First-principles data

Si(111), with one H on each top Si atom, etch step (*Si)3SiH + HF(g) + H2O(g) → (*Si)3SiF + H2(g) + H2O(g) (HF replacing H, with H2O as the proton's relay), 1.15 nm² cell by rev-vdW-DF2//r2SCAN+rVV10 (remark: r2SCAN+rVV10 missed its lab check on barriers) -> activation energy Ea, referenced to the adsorbed state 1.10 eV, relative energy of the transition state, with the separated reactants as zero 0.48 eV, barrier for the reverse step, starting from the adsorbed products 1.73 eV